{"compound": "GaSeI", "space_group": "I41/a", "system": "(100) slab", "method": "r2SCAN", "surface energy [J/m2]": 0.02}
{"compound": "TlTaF6", "space_group": "Pa-3", "method": "HSE06", "calculated band gap [eV]": 6.75}
{"compound": "CaSc3SiAs", "space_group": "P4/nmm", "method": "r2SCAN", "shear modulus [GPa]": 46, "Young's modulus [GPa]": 112}
{"compound": "W2Re3O2N8H5", "space_group": "Cm", "system": "(010) slab", "method": "r2SCAN+rVV10", "surface energy [J/m2]": 3.15}
{"compound": "CdZnGe2O6", "space_group": "R-3", "method": "r2SCAN", "density [g/cm³]": 6.57, "energy above competing phases [meV/atom]": 20, "cohesive energy [eV/atom]": 4.42}
{"compound": "K2Sc3Zr6O6N6", "space_group": "Cm", "system": "(001) slab", "method": "the study of adsorption in HSE06 (starting from r2SCAN's structures)", "remark": "on one of two sides that nearly tie", "adsorption energy of CO by HSE06 [eV]": -0.12}
{"compound": "Ba3Ir2Ga3", "space_group": "Cmcm", "system": "neutral Ga vacancy", "method": "r2SCAN", "change of the net moment by a vacancy [μB]": 0.80}
{"compound": "alpha-SnO", "space_group": "P4/nmm", "method": "r2SCAN+rVV10", "bulk modulus [GPa]": 46, "expt.": "bulk modulus 35 GPa"}
{"compound": "Sr3Cu2Ge3", "space_group": "Cmcm", "system": "(041) surface", "method": "r2SCAN", "surface energy [J/m2]": 0.82}
{"compound": "W4Sb(N2)(N3)23", "space_group": "P1", "system": "no spin", "method": "HSE06+D3", "density [g/cm³]": 2.74}
{"compound": "Ta5W4C10", "space_group": "P-1", "system": "interstitial He", "method": "r2SCAN", "remark": "in a cell of 19 atoms", "binding energy of one added He atom [eV]": -1.08, "volume that one added He atom takes up [Å³]": 2.2}
{"compound": "GaRh3O6", "space_group": "R-3", "method": "r2SCAN", "formation energy [eV/atom]": -1.16}
{"compound": "Ba4Sr3O2(O2)5", "space_group": "I4/mmm", "method": "HSE06", "magnetic moment [μB/atom]": 0.00}
{"compound": "SrMgSbCl", "space_group": "P63mc", "method": "r2SCAN+rVV10", "density [g/cm³]": 3.61, "energy above competing phases [meV/atom]": 102, "cohesive energy [eV/atom]": 3.55}
{"compound": "La3SiN", "space_group": "Pm-3m", "system": "(110) slab", "method": "r2SCAN", "work function [eV]": 2.37}
{"compound": "CsGdNi4Si4", "space_group": "P4/mmm", "method": "r2SCAN", "bulk modulus [GPa]": 56}